In$_{2}$Al$_{2}$NP$_{3}$ (space group No. 5) was studied in HSE06, where its density equals 4.102 g/cm³, its mean distance to the nearest neighbour equals 2.164 Å, its lattice constant a equals 11.87 Å, its lattice constant b equals 5.444 Å, its lattice constant c equals 5.439 Å and its β of the conventional cell equals 115.9 °.
Within r2SCAN, Ti$_{2}$VSi$_{2}$ (space group No. 127) is found to have a density of 4.668 g/cm³, a mean distance to the nearest neighbour of 2.453 Å, a lattice constant a of 6.446 Å, a lattice constant c of 3.473 Å and a mean distance from V to its 4 nearest neighbours of 2.530 Å.
Cu$_{2}$NiSiSe$_{4}$ (space group No. 42) was studied in PBEsol, where its density equals 5.587 g/cm³, its mean distance to the nearest neighbour equals 2.322 Å, its lattice constant a equals 7.637 Å, its lattice constant b equals 7.648 Å, its lattice constant c equals 10.78 Å and its mean distance from the Ni site to its 4 nearest neighbours equals 2.306 Å.
In2GaAl3P6 (space group P3m1) was studied in r2SCAN, where its density equals 3.535 g/cm³, its mean distance to the nearest neighbour equals 2.397 Å, its lattice constant a equals 3.958 Å, its lattice constant c equals 19.60 Å and its mean distance from the P site to its 4 nearest neighbours equals 2.434 Å.
NbMoPd (space group P4/nmm) was studied in r2SCAN, where its density equals 10.10 g/cm³, its mean distance to the nearest neighbour equals 2.703 Å, its lattice constant a equals 3.240 Å, its lattice constant c equals 9.254 Å and its mean distance from the Nb site to its 14 nearest neighbours equals 2.944 Å.
Within r2SCAN, ordered BaTe$_{0.25}$Se$_{0.75}$ (space group No. 166) is found to have a density of 4.935 g/cm³, a mean distance to the nearest neighbour of 3.358 Å, a lattice constant a of 4.769 Å, a lattice constant c of 46.84 Å and a mean distance from the Ba site to its 6 nearest neighbours of 3.376 Å.
Within r2SCAN+D3(BJ), TiSTe (space group No. 187) is found to have a density of 5.022 g/cm³, a mean distance to the nearest neighbour of 2.615 Å, a lattice constant a of 3.494 Å, a lattice constant c of 12.98 Å and a mean distance from the Ti site to its 6 nearest neighbours of 2.615 Å.
B2 RuAl (space group Pm-3m) (+0.5% biaxial strain in the (110) plane) was studied in r2SCAN, where its density equals 7.969 g/cm³, its mean distance to the nearest neighbour equals 2.581 Å, its shortest distance from Al to its first shell of neighbours equals 2.581 Å, its longest distance from Al to its first shell of neighbours equals 2.595 Å and its strain normal to the (110) plane equals -0.350 %. When unstrained RuAl (B2, Pm-3m) is measured, the density is 7.95 g/cm³.
SrYO$_{4}$ (space group No. 8) was studied in PBEsol, where its density equals 4.622 g/cm³, its mean distance to the nearest neighbour equals 1.931 Å, its lattice constant a equals 6.748 Å, its lattice constant b equals 3.839 Å, its lattice constant c equals 6.713 Å and its β of the conventional cell equals 96.35 °.
Mg$_{3}$BeSe$_{4}$ (space group No. 215) was studied in r2SCAN, where its density equals 3.480 g/cm³, its mean distance to the nearest neighbour equals 2.393 Å, its lattice constant a equals 5.747 Å, its mean distance from Mg to its 4 nearest neighbours equals 2.561 Å and its mean distance from Be to its 4 nearest neighbours equals 2.292 Å.
Within r2SCAN, In$_{4}$NP$_{2}$As (space group No. 8) is found to have a density of 5.407 g/cm³, a mean distance to the nearest neighbour of 2.376 Å, a lattice constant a of 13.41 Å, a lattice constant b of 4.048 Å, a lattice constant c of 7.025 Å and a β of the conventional cell of 100.6 °.
Within r2SCAN, NbVW$_{2}$ (space group No. 225) is found to have a density of 13.55 g/cm³, a mean distance to the nearest neighbour of 2.730 Å, a lattice constant a of 6.306 Å and a mean distance from the W site to its 8 nearest neighbours of 2.730 Å.
Within PBEsol, Ca2AuSb (space group P4/mmm) is found to have a density of 6.592 g/cm³, a mean distance to the nearest neighbour of 3.197 Å, a lattice constant a of 5.146 Å, a lattice constant c of 3.795 Å and a mean distance from the Ca site to its 8 nearest neighbours of 3.197 Å.
AgH$_{4}$MoNSe$_{4}$ (space group No. 82) was studied in HSE06+D3, where its density equals 4.462 g/cm³, its mean distance to the nearest neighbour equals 1.761 Å, its lattice constant a equals 8.221 Å, its lattice constant c equals 5.922 Å and its mean distance from the Se site to its first shell of neighbours equals 2.324 Å.
Within r2SCAN, zinc silicon phosphide (space group No. 33) is found to have a density of 3.405 g/cm³, a mean distance to the nearest neighbour of 2.273 Å, a lattice constant a of 6.458 Å, a lattice constant b of 7.568 Å, a lattice constant c of 6.203 Å and a mean distance from the P site to its 2 nearest neighbours of 2.255 Å. In experiments on ZnSiP2 (I-42d), the density is 3.39 g/cm³ (X-ray).
Within r2SCAN, Zr$_{6}$C$_{3}$N$_{2}$ (space group No. 12) is found to have a density of 6.652 g/cm³, a mean distance to the nearest neighbour of 2.247 Å, a lattice constant a of 5.736 Å, a lattice constant b of 9.911 Å, a lattice constant c of 5.701 Å and a β of the conventional cell of 109.6 °.
NaGaS$_{2}$ (space group No. 122) was studied in r2SCAN, where its density equals 2.861 g/cm³, its mean distance to the nearest neighbour equals 2.404 Å, its lattice constant a equals 6.324 Å, its lattice constant c equals 9.103 Å and its mean distance from the Na site to its 4 nearest neighbours equals 2.776 Å.
Nb$_{2}$W$_{2}$CN (space group No. 119) was studied in r2SCAN, where its density equals 12.56 g/cm³, its mean distance to the nearest neighbour equals 2.148 Å, its lattice constant a equals 4.342 Å, its lattice constant c equals 8.127 Å and its mean distance from the Nb site to its 3 nearest neighbours equals 2.174 Å.
Within r2SCAN, Ag$_{2}$CuAsTe$_{4}$ (space group No. 82) is found to have a density of 6.040 g/cm³, a mean distance to the nearest neighbour of 2.615 Å, a lattice constant a of 6.322 Å, a lattice constant c of 11.89 Å and a mean distance from the Te site to its 4 nearest neighbours of 2.688 Å.
Zr$_{3}$Hg (space group No. 223) was studied in PBEsol, where its density equals 9.380 g/cm³, its mean distance to the nearest neighbour equals 2.840 Å, its lattice constant a equals 5.517 Å and its mean distance from the Hg site to its 12 nearest neighbours equals 3.084 Å. Experimentally, Zr3Hg (Pm-3n) has a = 5.558 Å (β-W type).
ZrNbAl$_{4}$ (space group No. 216) was studied in r2SCAN, where its density equals 4.860 g/cm³, its mean distance to the nearest neighbour equals 2.751 Å, its lattice constant a equals 7.363 Å and its mean distance from the Zr site to its 16 nearest neighbours equals 3.086 Å.
indium monoxide (space group No. 139) was studied in PBEsol, where its density equals 6.034 g/cm³, its mean distance to the nearest neighbour equals 2.188 Å, its lattice constant a equals 3.900 Å, its lattice constant c equals 9.467 Å and its mean distance from the In site to its 4 nearest neighbours equals 2.188 Å.
Within r2SCAN, CsVTe$_{2}$ (space group No. 15) is found to have a density of 4.393 g/cm³, a mean distance to the nearest neighbour of 2.949 Å, a lattice constant a of 8.251 Å, a lattice constant b of 13.69 Å, a lattice constant c of 6.400 Å and a β of the conventional cell of 113.3 °.
V$_{2}$Se$_{5}$ (space group No. 15) was studied in PBEsol, where its density equals 5.812 g/cm³, its mean distance to the nearest neighbour equals 2.395 Å, its lattice constant a equals 15.55 Å, its lattice constant b equals 6.077 Å, its lattice constant c equals 6.201 Å and its β of the conventional cell equals 104.3 °.
Within r2SCAN, Al$_{5}$As$_{3}$Bi$_{2}$ (space group No. 160) is found to have a density of 4.903 g/cm³, a mean distance to the nearest neighbour of 2.518 Å, a lattice constant a of 4.201 Å, a lattice constant c of 51.70 Å and a mean distance from the Bi site to its 4 nearest neighbours of 2.673 Å.
Within r2SCAN, rock-salt cesium bromide is found to have a density of 3.607 g/cm³, a mean distance to the nearest neighbour of 3.659 Å, a lattice constant a of 7.318 Å and a shortest distance from Cs to another atom of 3.659 Å. Measurements on it find a = 7.23 Å (β, rock-salt). Measurements on CsBr (phase not stated) find a density of 4.44 g/cm³ (cubic).
Within HSE06, FrKCl2 (space group R-3m) is found to have a density of 3.570 g/cm³, a mean distance to the nearest neighbour of 3.317 Å, a lattice constant a of 4.754 Å, a lattice constant c of 23.74 Å and a mean distance from the Cl site to its 6 nearest neighbours of 3.389 Å.
Within r2SCAN, AuBiF$_{4}$ (space group No. 141) is found to have a density of 8.588 g/cm³, a mean distance to the nearest neighbour of 2.414 Å, a lattice constant a of 5.792 Å, a lattice constant c of 11.11 Å and a mean distance from the Au site to its 8 nearest neighbours of 2.574 Å.
Within PBEsol, Au2Zn (space group C2/m) is found to have a density of 16.03 g/cm³, a mean distance to the nearest neighbour of 2.693 Å and a mean distance from Zn to its 12 nearest neighbours of 2.774 Å.
Pt2CuAl3 (space group P-3m1) was studied in r2SCAN, where its density equals 10.61 g/cm³, its mean distance to the nearest neighbour equals 2.580 Å, its lattice constant a equals 4.283 Å, its lattice constant c equals 5.270 Å and its mean distance from the Pt site to its 8 nearest neighbours equals 2.627 Å.
Mg$_{2}$PtZn$_{3}$ (space group No. 166) was studied in r2SCAN, where its density equals 7.663 g/cm³, its mean distance to the nearest neighbour equals 2.688 Å, its lattice constant a equals 5.067 Å, its lattice constant c equals 12.86 Å and its mean distance from the Pt site to its 6 nearest neighbours equals 2.595 Å.
Within r2SCAN+rVV10, PtSeBr2 (space group P21/m) is found to have a density of 7.023 g/cm³, a mean distance to the nearest neighbour of 2.457 Å, a lattice constant a of 7.519 Å, a lattice constant b of 3.623 Å, a lattice constant c of 7.711 Å and a β of the conventional cell of 102.4 °.